DFT results

When AcLaS<sub>4</sub> (010) in Cm, #8 (7.7 Å film) is calculated with SCAN, the computed band gap is 1.83 eV.

We ran HSE06 on Lu<sub>2</sub>Zr<sub>2</sub>O<sub>7</sub> (110) in C2/m, #12 (16.3 Å film) and found that its computed band gap is 4.98 eV.